HSE06 hybrid DFT run on BiSbTe3 (Cm) (remark: doubtful: it includes the strain energy of another functional's geometry) finished: energy relative to the ordered P21/m structure = 2.159 meV atom⁻¹